Calculated properties

DFT-r2SCAN run on ordered Sr0.5Ca0.5Te (R-3m, rhombohedral) finished: elastic constant C33 = 62.12 GPa, elastic constant C44 = 30.39 GPa, Poisson's ratio (Hill average) = 0.234, longitudinal speed of sound in a polycrystal = 3.921 km/s, transverse speed of sound in a polycrystal = 2.309 km/s, elastic Debye temperature = 232.6 K